formula & symmetry & method & shear modulus [GPa] & elastic modulus (E) [GPa] \\
\hline
La₂C₃N₆ & C2/c & r2SCAN+rVV10 & 35 & 93 \\
Cu3InTe4 & I-42m & r2SCAN+rVV10 & 13 & 37 \\